Relaxed structures from a DFT study of Bi at the Σ7 (111) twist grain boundary in fcc Cu

They can include metastable forms and reference structures, such as a clean host or a free molecule. Learned potentials proposed many of the starting structures, and made any amorphous part.

A periodic cell (BiCu272), relaxed in r2SCAN with the first 42 atoms held:
273
Lattice="10.0342 5.7932 0 -10.0342 5.7932 0 0.9193 1.8469 27.0566" pbc="T T T"
Cu -2.649 2.04 0.041
Cu -4.966 2.892 0.038
Cu 1.723 2.892 0.038
Cu -0.711 3.716 0.015
Cu 5.978 3.716 0.015
Cu -7.898 6.226 0.034
Cu -1.209 6.226 0.034
Cu 5.481 6.226 0.034
Cu -5.994 7.833 0.041
Cu 0.696 7.833 0.041
Cu -1.621 8.685 0.038
Cu 2.634 9.509 0.015
Cu -0.296 1.278 0.087
Cu -3.052 4.601 0.088
Cu 3.637 4.601 0.088
Cu -5.489 5.315 0.107
Cu 1.201 5.315 0.107
Cu 7.89 5.315 0.107
Cu -3.64 7.071 0.087
Cu 3.049 7.071 0.087
Cu 0.293 10.394 0.088
Cu 1.228 2.668 24.914
Cu -2.705 5.989 24.91
Cu 3.984 5.988 24.91
Cu -4.551 7.746 24.891
Cu 2.138 7.746 24.891
Cu 8.828 7.746 24.891
Cu -2.117 8.461 24.914
Cu 4.572 8.461 24.914
Cu 0.64 11.782 24.91
Cu 3.565 3.552 24.982
Cu -0.69 4.374 24.962
Cu -5.063 5.232 24.956
Cu 1.626 5.232 24.956
Cu -6.964 6.836 24.963
Cu -0.274 6.836 24.963
Cu 6.415 6.836 24.963
Cu 0.22 9.345 24.982
Cu 6.91 9.345 24.982
Cu -4.034 10.167 24.962
Cu 2.655 10.167 24.962
Cu -1.718 11.024 24.956
Cu 2.644 1.783 2.118
Cu 0.262 2.628 2.108
Cu -2.127 3.43 2.101
Cu 4.56 3.431 2.104
Cu -4.509 4.262 2.128
Cu 2.179 4.262 2.131
Cu -6.928 5.096 2.111
Cu -0.239 5.092 2.109
Cu 6.448 5.094 2.108
Cu -9.305 5.94 2.126
Cu -2.614 5.938 2.123
Cu 4.073 5.94 2.125
Cu -5.011 6.747 2.129
Cu 1.679 6.746 2.127
Cu 8.367 6.746 2.128
Cu -0.701 7.576 2.111
Cu 5.988 7.576 2.113
Cu -3.085 8.422 2.103
Cu 3.607 8.424 2.103
Cu 1.218 9.226 2.1
Cu -1.166 10.056 2.126
Cu 1.22 1.508 4.179
Cu -1.166 2.329 4.173
Cu -3.552 3.153 4.171
Cu 3.135 3.156 4.181
Cu -5.945 3.992 4.171
Cu 0.742 3.987 4.175
Cu -1.649 4.808 4.166
Cu 5.036 4.814 4.17
Cu -4.035 5.641 4.178
Cu 2.654 5.642 4.182
Cu 9.342 5.643 4.178
Cu -6.427 6.468 4.18
Cu 0.262 6.465 4.168
Cu 6.948 6.467 4.173
Cu -2.125 7.301 4.165
Cu 4.564 7.305 4.17
Cu -4.513 8.125 4.17
Cu 2.18 8.128 4.163
Cu -0.208 8.951 4.165
Cu -2.606 9.783 4.166
Cu 1.696 10.609 4.169
Cu -0.205 1.221 6.237
Cu 1.705 2.877 6.242
Cu -0.684 3.701 6.232
Cu -3.071 4.524 6.226
Cu 3.614 4.533 6.24
Cu -5.457 5.363 6.239
Cu 1.229 5.359 6.233
Cu 7.913 5.362 6.227
Cu -7.849 6.19 6.237
Cu -1.162 6.183 6.214
Cu 5.521 6.194 6.227
Cu -3.551 7.015 6.224
Cu 3.141 7.022 6.227
Cu -5.938 7.843 6.242
Cu 0.755 7.844 6.215
Cu 7.441 7.837 6.235
Cu -1.64 8.672 6.212
Cu 5.054 8.674 6.229
Cu -4.035 9.502 6.224
Cu 2.667 9.504 6.223
Cu 0.274 10.327 6.222
Cu 0.275 2.593 8.301
Cu -2.111 3.411 8.296
Cu 4.576 3.426 8.304
Cu -4.492 4.247 8.295
Cu 2.188 4.247 8.303
Cu -6.877 5.085 8.294
Cu -0.197 5.074 8.281
Cu 6.478 5.095 8.273
Cu -2.588 5.893 8.264
Cu 4.096 5.913 8.29
Cu -4.968 6.737 8.304
Cu 1.721 6.738 8.278
Cu 8.404 6.73 8.299
Cu -7.364 7.56 8.305
Cu -0.672 7.558 8.25
Cu 6.013 7.565 8.294
Cu -3.074 8.395 8.263
Cu 3.633 8.399 8.285
Cu 1.245 9.221 8.268
Cu -1.155 10.044 8.266
Cu 0.758 11.697 8.291
Cu -1.619 4.778 10.328
Cu 5.058 4.813 10.349
Cu 0.31 6.45 10.31
Cu -2.114 7.265 10.265
Cu 2.225 8.121 10.332
Cu -0.171 8.93 10.293
Cu -2.613 9.801 10.285
Cu 1.741 10.596 10.337
Cu -0.671 11.397 10.345
Cu 1.232 1.485 10.353
Cu -1.151 2.31 10.379
Cu -3.537 3.134 10.378
Cu 3.148 3.13 10.379
Cu 0.759 3.965 10.362
Cu -4.001 5.608 10.351
Cu 2.676 5.614 10.351
Cu -6.377 6.458 10.371
Cu 6.985 6.467 10.359
Cu 4.585 7.292 10.351
Cu -4.491 8.119 10.369
Cu 4.125 9.776 10.36
Cu -1.701 8.689 12.184
Cu -1.116 6.192 12.288
Cu 0.84 7.822 12.34
Cu 1.672 2.857 12.438
Cu -2.978 4.493 12.427
Cu 3.689 4.48 12.409
Cu 1.272 5.313 12.434
Cu 7.946 5.333 12.442
Cu -7.809 6.223 12.381
Cu 5.564 6.226 12.388
Cu 3.143 6.941 12.4
Cu 9.807 6.936 12.402
Cu -3.543 6.955 12.377
Cu 5.03 8.668 12.447
Cu -4.006 9.5 12.43
Cu 2.718 9.509 12.421
Cu 0.36 10.29 12.373
Cu -0.647 3.694 12.456
Cu -5.399 5.332 12.46
Cu -5.918 7.832 12.475
Cu 7.448 7.838 12.467
Bi -0.789 8.188 14.515
Cu 0.231 1.694 14.646
Cu 2.598 2.407 14.601
Cu -1.776 3.216 14.586
Cu 0.678 4.091 14.562
Cu -3.726 4.932 14.638
Cu 3.026 4.932 14.635
Cu -1.33 5.556 14.601
Cu 1.278 6.542 14.569
Cu -5.604 6.562 14.595
Cu 7.81 6.592 14.594
Cu 5.946 8.196 14.615
Cu -5.142 9.069 14.576
Cu 1.7 9.083 14.594
Cu 4.019 9.879 14.57
Cu -2.792 9.962 14.579
Cu -0.324 10.889 14.607
Cu 5.384 5.72 14.68
Cu -3.318 7.394 14.704
Cu 3.604 7.448 14.66
Cu 2.071 11.506 14.669
Cu -0.304 3.024 16.674
Cu 2.089 3.813 16.667
Cu -2.237 4.625 16.701
Cu 4.476 4.632 16.704
Cu -6.514 5.458 16.686
Cu 0.189 5.476 16.658
Cu 6.876 5.492 16.698
Cu -4.155 6.278 16.726
Cu 2.595 6.303 16.698
Cu 9.259 6.344 16.696
Cu -8.416 7.135 16.696
Cu 4.974 7.127 16.72
Cu -6.03 7.947 16.676
Cu 7.349 7.96 16.695
Cu -3.66 8.805 16.704
Cu 3.057 8.792 16.698
Cu 5.422 9.591 16.688
Cu 1.121 10.441 16.701
Cu -1.778 7.077 16.78
Cu 0.712 7.946 16.767
Cu -1.273 9.669 16.757
Cu 1.14 2.722 18.743
Cu 3.53 3.537 18.749
Cu -0.771 4.381 18.746
Cu 1.623 5.198 18.742
Cu -6.979 6.85 18.749
Cu -3.166 3.54 18.766
Cu 5.928 4.377 18.763
Cu -5.081 5.186 18.766
Cu -2.698 6.011 18.789
Cu 4.019 6.019 18.765
Cu -0.29 6.847 18.774
Cu 6.404 6.86 18.77
Cu -4.594 7.683 18.757
Cu 2.116 7.675 18.777
Cu 8.79 7.7 18.754
Cu -2.205 8.514 18.776
Cu 4.488 8.505 18.767
Cu 0.187 9.337 18.781
Cu 2.57 10.159 18.759
Cu -1.721 11.015 18.777
Cu 0.665 11.823 18.756
Cu -1.716 3.271 20.819
Cu 0.677 4.1 20.808
Cu -3.631 4.919 20.833
Cu 3.065 4.919 20.818
Cu -1.239 5.745 20.827
Cu 5.456 5.747 20.826
Cu -5.543 6.581 20.817
Cu 1.149 6.576 20.823
Cu 7.842 6.589 20.825
Cu -3.151 7.407 20.823
Cu 3.545 7.4 20.823
Cu 10.231 7.408 20.809
Cu -7.453 8.234 20.814
Cu -0.762 8.233 20.837
Cu 5.926 8.235 20.831
Cu -5.06 9.06 20.818
Cu 1.63 9.054 20.829
Cu -2.663 9.896 20.827
Cu 4.018 9.888 20.824
Cu -0.276 10.717 20.83
Cu 2.107 11.538 20.816
Cu -0.256 3.001 22.863
Cu 2.124 3.829 22.889
Cu -2.176 4.633 22.892
Cu 4.514 4.633 22.888
Cu 0.206 5.476 22.882
Cu 6.898 5.481 22.885
Cu -4.104 6.309 22.872
Cu 2.588 6.305 22.87
Cu -8.396 7.117 22.869
Cu -1.708 7.115 22.877
Cu 4.984 7.116 22.876
Cu -6.02 7.962 22.884
Cu 0.671 7.958 22.892
Cu 7.361 7.964 22.889
Cu -3.602 8.795 22.869
Cu 3.089 8.791 22.87
Cu -1.218 9.625 22.899
Cu 5.468 9.623 22.897
Cu 1.173 10.426 22.892
Cu 3.55 11.272 22.88
Cu -0.755 12.103 22.87

A periodic cell (BiCu272), relaxed in r2SCAN with the first 42 atoms held:
273
Lattice="10.0342 5.7932 0 -10.0342 5.7932 0 0.9193 1.8469 27.0566" pbc="T T T"
Cu -2.649 2.04 0.041
Cu -4.966 2.892 0.038
Cu 1.723 2.892 0.038
Cu -0.711 3.716 0.015
Cu 5.978 3.716 0.015
Cu -7.898 6.226 0.034
Cu -1.209 6.226 0.034
Cu 5.481 6.226 0.034
Cu -5.994 7.833 0.041
Cu 0.696 7.833 0.041
Cu -1.621 8.685 0.038
Cu 2.634 9.509 0.015
Cu -0.296 1.278 0.087
Cu -3.052 4.601 0.088
Cu 3.637 4.601 0.088
Cu -5.489 5.315 0.107
Cu 1.201 5.315 0.107
Cu 7.89 5.315 0.107
Cu -3.64 7.071 0.087
Cu 3.049 7.071 0.087
Cu 0.293 10.394 0.088
Cu 1.228 2.668 24.914
Cu -2.705 5.989 24.91
Cu 3.984 5.988 24.91
Cu -4.551 7.746 24.891
Cu 2.138 7.746 24.891
Cu 8.828 7.746 24.891
Cu -2.117 8.461 24.914
Cu 4.572 8.461 24.914
Cu 0.64 11.782 24.91
Cu 3.565 3.552 24.982
Cu -0.69 4.374 24.962
Cu -5.063 5.232 24.956
Cu 1.626 5.232 24.956
Cu -6.964 6.836 24.963
Cu -0.274 6.836 24.963
Cu 6.415 6.836 24.963
Cu 0.22 9.345 24.982
Cu 6.91 9.345 24.982
Cu -4.034 10.167 24.962
Cu 2.655 10.167 24.962
Cu -1.718 11.024 24.956
Cu 2.634 1.785 2.117
Cu 0.253 2.63 2.105
Cu -2.136 3.433 2.1
Cu 4.552 3.433 2.106
Cu -4.52 4.266 2.129
Cu 2.171 4.263 2.129
Cu -6.939 5.097 2.11
Cu -0.249 5.094 2.107
Cu 6.439 5.095 2.109
Cu -9.315 5.942 2.124
Cu -2.625 5.941 2.124
Cu 4.065 5.941 2.125
Cu -5.021 6.749 2.13
Cu 1.67 6.748 2.126
Cu 8.357 6.748 2.125
Cu -0.712 7.578 2.112
Cu 5.978 7.579 2.113
Cu -3.094 8.422 2.106
Cu 3.597 8.425 2.104
Cu 1.207 9.228 2.101
Cu -1.177 10.057 2.127
Cu 1.202 1.512 4.175
Cu -1.184 2.334 4.165
Cu -3.571 3.162 4.169
Cu 3.118 3.159 4.179
Cu -5.965 3.997 4.171
Cu 0.726 3.991 4.17
Cu -1.667 4.815 4.165
Cu 5.019 4.816 4.173
Cu -4.054 5.648 4.183
Cu 2.637 5.646 4.179
Cu 9.322 5.645 4.176
Cu -6.447 6.472 4.18
Cu 0.243 6.469 4.168
Cu 6.929 6.471 4.17
Cu -2.145 7.305 4.172
Cu 4.546 7.309 4.17
Cu -4.53 8.129 4.176
Cu 2.161 8.131 4.164
Cu -0.23 8.953 4.167
Cu -2.625 9.785 4.171
Cu 1.675 10.612 4.168
Cu -0.233 1.226 6.227
Cu 1.68 2.88 6.237
Cu -0.71 3.704 6.221
Cu -3.097 4.54 6.229
Cu 3.587 4.536 6.239
Cu -5.485 5.37 6.24
Cu 1.203 5.363 6.227
Cu 7.882 5.367 6.226
Cu -7.878 6.193 6.235
Cu -1.189 6.191 6.221
Cu 5.497 6.195 6.227
Cu -3.577 7.025 6.24
Cu 3.114 7.026 6.224
Cu -5.966 7.848 6.244
Cu 0.724 7.847 6.217
Cu 7.413 7.847 6.219
Cu -1.671 8.676 6.224
Cu 5.029 8.683 6.224
Cu -4.06 9.506 6.237
Cu 2.635 9.509 6.223
Cu 0.241 10.33 6.223
Cu 0.241 2.597 8.291
Cu -2.148 3.426 8.278
Cu 4.537 3.433 8.309
Cu 2.152 4.248 8.298
Cu -4.523 4.263 8.296
Cu -6.912 5.091 8.296
Cu -0.234 5.068 8.265
Cu 6.449 5.094 8.294
Cu -2.618 5.918 8.286
Cu 4.063 5.917 8.286
Cu -5.003 6.748 8.31
Cu 1.682 6.739 8.274
Cu 8.365 6.748 8.279
Cu -7.399 7.563 8.306
Cu -0.716 7.57 8.269
Cu 5.984 7.57 8.278
Cu -3.108 8.408 8.299
Cu 3.606 8.41 8.27
Cu 1.201 9.228 8.272
Cu -1.207 10.063 8.269
Cu 0.722 11.704 8.282
Cu 1.186 1.498 10.346
Cu -1.678 4.784 10.321
Cu 2.633 5.605 10.342
Cu 0.224 6.408 10.277
Cu 6.952 6.471 10.349
Cu -2.17 7.308 10.341
Cu 4.561 7.294 10.326
Cu 2.214 8.13 10.286
Cu -0.274 8.989 10.28
Cu 1.701 10.616 10.334
Cu -0.723 11.444 10.324
Cu -1.204 2.335 10.352
Cu -3.584 3.133 10.354
Cu 3.098 3.13 10.383
Cu 0.715 3.966 10.365
Cu 5.022 4.817 10.352
Cu -4.046 5.627 10.357
Cu -6.419 6.466 10.378
Cu -4.545 8.138 10.386
Cu -2.635 9.79 10.371
Cu 4.084 9.783 10.368
Cu -0.698 3.723 12.441
Cu -3.091 4.448 12.397
Cu 3.665 4.46 12.414
Cu -1.334 6.13 12.351
Cu 5.562 6.227 12.373
Cu -7.867 6.282 12.386
Cu 3.225 6.883 12.382
Cu -3.661 6.961 12.412
Cu 9.734 7.025 12.388
Cu 4.973 8.661 12.447
Cu 0.286 10.466 12.367
Cu 1.629 2.858 12.457
Cu 1.278 5.237 12.495
Cu -5.456 5.346 12.467
Cu 7.913 5.342 12.454
Cu -5.971 7.844 12.488
Bi 0.717 7.842 12.53
Cu 7.408 7.846 12.464
Cu -1.826 8.666 12.505
Cu -4.054 9.53 12.456
Cu 2.703 9.632 12.492
Cu 0.269 1.617 14.645
Cu 2.631 2.389 14.606
Cu -1.741 3.25 14.584
Cu 0.677 4.046 14.594
Cu 3.035 4.943 14.644
Cu -3.64 4.963 14.637
Cu -5.5 6.579 14.6
Cu 7.876 6.581 14.585
Cu 5.977 8.185 14.594
Cu -5.085 9.042 14.599
Cu -2.667 9.889 14.588
Cu 4.066 9.866 14.593
Cu -1.221 5.683 14.688
Cu 5.445 5.684 14.659
Cu -3.081 7.432 14.652
Cu 3.606 7.429 14.671
Cu 1.657 9.077 14.748
Cu -0.31 10.738 14.66
Cu 2.123 11.472 14.663
Cu 1.187 6.516 14.773
Cu -0.765 8.224 14.762
Cu -0.274 2.985 16.679
Cu 2.121 3.803 16.677
Cu -2.19 4.618 16.705
Cu 4.512 4.624 16.698
Cu 0.213 5.44 16.737
Cu -6.463 5.458 16.683
Cu 6.916 5.468 16.679
Cu -4.086 6.297 16.692
Cu 2.631 6.297 16.739
Cu 9.293 6.311 16.698
Cu -8.377 7.121 16.695
Cu -1.7 7.099 16.74
Cu 5.013 7.114 16.703
Cu -5.994 7.942 16.682
Cu 7.385 7.942 16.677
Cu -3.608 8.785 16.68
Cu 3.098 8.782 16.724
Cu -1.23 9.615 16.724
Cu 5.475 9.59 16.674
Cu 1.154 10.442 16.737
Cu 0.696 7.944 16.763
Cu 1.17 2.714 18.747
Cu -5.039 5.185 18.748
Cu -4.561 7.674 18.747
Cu -3.133 3.526 18.758
Cu 3.56 3.531 18.752
Cu -0.745 4.357 18.768
Cu 5.958 4.362 18.751
Cu 1.657 5.189 18.77
Cu -2.657 6.008 18.768
Cu 4.053 6.013 18.769
Cu -6.949 6.844 18.751
Cu -0.262 6.839 18.791
Cu 6.435 6.844 18.757
Cu 2.135 7.675 18.786
Cu 8.815 7.679 18.754
Cu -2.174 8.5 18.766
Cu 4.523 8.498 18.761
Cu 0.213 9.331 18.789
Cu 2.606 10.159 18.768
Cu -1.692 10.992 18.763
Cu 0.693 11.822 18.767
Cu -1.699 3.259 20.824
Cu 0.698 4.093 20.821
Cu -3.608 4.911 20.823
Cu 3.089 4.914 20.825
Cu -1.222 5.736 20.83
Cu 5.478 5.738 20.821
Cu -5.521 6.573 20.811
Cu 1.17 6.573 20.833
Cu 7.86 6.577 20.821
Cu -3.131 7.398 20.814
Cu 3.566 7.397 20.823
Cu 10.249 7.406 20.812
Cu -7.433 8.229 20.816
Cu -0.745 8.228 20.837
Cu 5.947 8.226 20.825
Cu -5.039 9.052 20.814
Cu 1.65 9.054 20.835
Cu -2.645 9.886 20.82
Cu 4.043 9.884 20.819
Cu -0.259 10.715 20.832
Cu 2.127 11.536 20.821
Cu -0.247 2.998 22.868
Cu 2.136 3.826 22.892
Cu -2.167 4.628 22.893
Cu 4.527 4.628 22.889
Cu 0.216 5.474 22.886
Cu 6.908 5.475 22.883
Cu -4.093 6.303 22.866
Cu 2.599 6.303 22.872
Cu -8.386 7.115 22.87
Cu -1.699 7.112 22.876
Cu 4.995 7.111 22.875
Cu -6.009 7.958 22.882
Cu 0.68 7.957 22.893
Cu 7.369 7.957 22.888
Cu -3.591 8.789 22.865
Cu 3.1 8.789 22.871
Cu -1.209 9.622 22.897
Cu 5.479 9.619 22.894
Cu 1.182 10.425 22.894
Cu 3.562 11.269 22.88
Cu -0.746 12.101 22.87

A periodic cell (BiCu272), relaxed in r2SCAN with the first 42 atoms held:
273
Lattice="10.0342 5.7932 0 -10.0342 5.7932 0 0.9193 1.8469 27.0566" pbc="T T T"
Cu -2.649 2.04 0.041
Cu -4.966 2.892 0.038
Cu 1.723 2.892 0.038
Cu -0.711 3.716 0.015
Cu 5.978 3.716 0.015
Cu -7.898 6.226 0.034
Cu -1.209 6.226 0.034
Cu 5.481 6.226 0.034
Cu -5.994 7.833 0.041
Cu 0.696 7.833 0.041
Cu -1.621 8.685 0.038
Cu 2.634 9.509 0.015
Cu -0.296 1.278 0.087
Cu -3.052 4.601 0.088
Cu 3.637 4.601 0.088
Cu -5.489 5.315 0.107
Cu 1.201 5.315 0.107
Cu 7.89 5.315 0.107
Cu -3.64 7.071 0.087
Cu 3.049 7.071 0.087
Cu 0.293 10.394 0.088
Cu 1.228 2.668 24.914
Cu -2.705 5.989 24.91
Cu 3.984 5.988 24.91
Cu -4.551 7.746 24.891
Cu 2.138 7.746 24.891
Cu 8.828 7.746 24.891
Cu -2.117 8.461 24.914
Cu 4.572 8.461 24.914
Cu 0.64 11.782 24.91
Cu 3.565 3.552 24.982
Cu -0.69 4.374 24.962
Cu -5.063 5.232 24.956
Cu 1.626 5.232 24.956
Cu -6.964 6.836 24.963
Cu -0.274 6.836 24.963
Cu 6.415 6.836 24.963
Cu 0.22 9.345 24.982
Cu 6.91 9.345 24.982
Cu -4.034 10.167 24.962
Cu 2.655 10.167 24.962
Cu -1.718 11.024 24.956
Cu 2.632 1.785 2.113
Cu 0.25 2.631 2.105
Cu -2.138 3.435 2.102
Cu 4.552 3.433 2.103
Cu -4.52 4.265 2.126
Cu 2.169 4.263 2.128
Cu -6.94 5.096 2.107
Cu -0.249 5.097 2.108
Cu 6.44 5.096 2.112
Cu -9.317 5.942 2.124
Cu -2.624 5.943 2.124
Cu 4.065 5.94 2.124
Cu -5.022 6.75 2.127
Cu 1.669 6.748 2.126
Cu 8.357 6.749 2.129
Cu -0.711 7.579 2.115
Cu 5.979 7.578 2.114
Cu -3.093 8.425 2.107
Cu 3.597 8.423 2.103
Cu 1.206 9.226 2.102
Cu -1.176 10.058 2.131
Cu 1.196 1.514 4.17
Cu -1.188 2.338 4.17
Cu -3.572 3.161 4.169
Cu 3.115 3.158 4.173
Cu -5.968 3.994 4.164
Cu 0.722 3.994 4.17
Cu -1.668 4.82 4.167
Cu 5.019 4.815 4.172
Cu -4.054 5.649 4.175
Cu 2.634 5.643 4.177
Cu 9.321 5.647 4.182
Cu -6.451 6.472 4.169
Cu 0.243 6.472 4.173
Cu 6.931 6.47 4.177
Cu -2.143 7.308 4.175
Cu 4.546 7.304 4.169
Cu -4.531 8.13 4.171
Cu 2.159 8.127 4.165
Cu -0.229 8.954 4.175
Cu -2.623 9.787 4.178
Cu 1.672 10.61 4.165
Cu -0.239 1.234 6.233
Cu 1.673 2.885 6.229
Cu -0.713 3.715 6.228
Cu -3.098 4.541 6.223
Cu 3.586 4.532 6.233
Cu -5.49 5.369 6.219
Cu 1.2 5.364 6.23
Cu 7.887 5.368 6.242
Cu -7.887 6.197 6.22
Cu -1.186 6.197 6.23
Cu 5.497 6.191 6.23
Cu -3.576 7.026 6.23
Cu 3.11 7.018 6.223
Cu -5.969 7.848 6.229
Cu 0.723 7.848 6.23
Cu 7.41 7.85 6.231
Cu -1.667 8.678 6.239
Cu 5.022 8.676 6.217
Cu -4.059 9.505 6.237
Cu 2.629 9.506 6.214
Cu 0.239 10.333 6.232
Cu 0.235 2.612 8.293
Cu -2.144 3.435 8.287
Cu 4.538 3.426 8.3
Cu -4.531 4.258 8.262
Cu 2.148 4.253 8.293
Cu -6.929 5.094 8.259
Cu -0.23 5.089 8.292
Cu 6.453 5.088 8.298
Cu -2.614 5.919 8.279
Cu 4.059 5.904 8.281
Cu -5.01 6.745 8.28
Cu 1.675 6.735 8.285
Cu 8.362 6.748 8.301
Cu -7.412 7.575 8.281
Cu -0.708 7.57 8.298
Cu 5.973 7.566 8.281
Cu -3.106 8.401 8.299
Cu 3.58 8.395 8.261
Cu 1.193 9.226 8.28
Cu -1.193 10.05 8.301
Cu 0.71 11.716 8.28
Cu 1.178 1.513 10.342
Cu -3.568 3.144 10.324
Cu -1.653 4.812 10.344
Cu -4.034 5.629 10.308
Cu 2.627 5.614 10.347
Cu -6.451 6.485 10.311
Cu -2.152 7.302 10.349
Cu 4.522 7.277 10.309
Cu 2.137 8.103 10.319
Cu 4.063 9.776 10.284
Cu 1.668 10.62 10.305
Cu -1.192 2.335 10.372
Cu 3.095 3.148 10.368
Cu 0.718 3.984 10.369
Cu 5.026 4.805 10.351
Cu 0.252 6.458 10.367
Cu 6.94 6.468 10.363
Cu -4.544 8.122 10.369
Cu -0.239 8.935 10.367
Cu -2.627 9.776 10.365
Cu -0.719 11.42 10.353
Cu -5.474 5.402 12.276
Cu 5.025 8.639 12.296
Cu 2.599 9.484 12.278
Cu -3.054 4.491 12.381
Cu 3.644 4.513 12.403
Cu 7.905 5.336 12.446
Cu -7.879 6.235 12.354
Cu -1.209 6.233 12.385
Cu 5.501 6.241 12.381
Cu -3.624 6.973 12.398
Cu 3.063 6.974 12.38
Cu 9.766 6.952 12.404
Cu -5.989 7.873 12.45
Cu -1.718 8.671 12.443
Cu -4.036 9.523 12.441
Cu 0.29 10.284 12.396
Cu 1.627 2.876 12.456
Cu -0.689 3.727 12.453
Cu 1.216 5.335 12.461
Cu 0.7 7.823 12.456
Cu 7.433 7.847 12.454
Cu 1.498 9.045 14.538
Bi 4.039 9.868 14.513
Cu 2.626 2.397 14.606
Cu -1.741 3.26 14.593
Cu 0.692 4.074 14.58
Cu 3.016 4.892 14.649
Cu 1.193 6.572 14.595
Cu 7.895 6.569 14.58
Cu -5.434 6.681 14.554
Cu -3.052 7.465 14.638
Cu 6.025 8.075 14.551
Cu -0.73 8.177 14.592
Cu -5.082 9.063 14.583
Cu -2.649 9.871 14.559
Cu -0.343 10.748 14.628
Cu 0.225 1.682 14.651
Cu -3.494 5.037 14.664
Cu 5.476 5.638 14.659
Cu -1.162 5.694 14.676
Cu 3.595 7.248 14.685
Cu 1.978 11.58 14.687
Cu -0.267 3.002 16.692
Cu 2.114 3.799 16.694
Cu -2.155 4.633 16.722
Cu 4.502 4.637 16.701
Cu 0.235 5.457 16.701
Cu 6.931 5.464 16.67
Cu -4.081 6.323 16.707
Cu 2.594 6.274 16.724
Cu 9.307 6.299 16.688
Cu -8.393 7.142 16.724
Cu -1.693 7.112 16.698
Cu 5.019 7.107 16.713
Cu 0.684 7.931 16.678
Cu 7.402 7.94 16.678
Cu -5.998 7.965 16.683
Cu -3.618 8.801 16.666
Cu -1.226 9.585 16.661
Cu 1.15 10.412 16.705
Cu -6.489 5.521 16.767
Cu 3.046 8.732 16.768
Cu 5.532 9.593 16.763
Cu 5.952 4.371 18.744
Cu -2.179 8.502 18.74
Cu -1.686 10.981 18.741
Cu 1.168 2.716 18.769
Cu -3.111 3.525 18.782
Cu 3.557 3.545 18.759
Cu -0.733 4.363 18.771
Cu -5.034 5.197 18.777
Cu 1.649 5.187 18.773
Cu -2.653 6.016 18.765
Cu 4.039 6.023 18.767
Cu -0.269 6.84 18.758
Cu 6.439 6.844 18.755
Cu -6.952 6.867 18.782
Cu -4.565 7.687 18.751
Cu 2.11 7.665 18.78
Cu 8.827 7.671 18.751
Cu 4.52 8.5 18.778
Cu 0.209 9.319 18.752
Cu 2.603 10.158 18.778
Cu 0.699 11.809 18.762
Cu -1.69 3.254 20.828
Cu 0.698 4.094 20.83
Cu -3.602 4.914 20.832
Cu 3.086 4.921 20.829
Cu -1.22 5.738 20.824
Cu 5.474 5.742 20.817
Cu -5.518 6.58 20.825
Cu 1.161 6.574 20.827
Cu 7.862 6.572 20.813
Cu -3.13 7.401 20.808
Cu 3.558 7.402 20.824
Cu 10.254 7.399 20.817
Cu -7.431 8.237 20.831
Cu -0.747 8.228 20.817
Cu 5.948 8.225 20.831
Cu -5.039 9.058 20.817
Cu 1.645 9.055 20.828
Cu -2.646 9.888 20.807
Cu 4.044 9.888 20.834
Cu -0.258 10.708 20.817
Cu 2.13 11.537 20.829
Cu -0.245 2.996 22.871
Cu 2.137 3.83 22.898
Cu -2.163 4.629 22.893
Cu 4.527 4.632 22.889
Cu 0.215 5.476 22.885
Cu 6.907 5.475 22.878
Cu -4.09 6.306 22.87
Cu 2.595 6.306 22.872
Cu -8.384 7.116 22.875
Cu -1.697 7.114 22.87
Cu 4.993 7.112 22.874
Cu -6.007 7.961 22.888
Cu 0.677 7.959 22.888
Cu 7.371 7.955 22.888
Cu -3.59 8.792 22.863
Cu 3.097 8.791 22.872
Cu -1.21 9.621 22.889
Cu 5.482 9.62 22.899
Cu 1.18 10.425 22.892
Cu 3.563 11.271 22.887
Cu -0.746 12.097 22.866
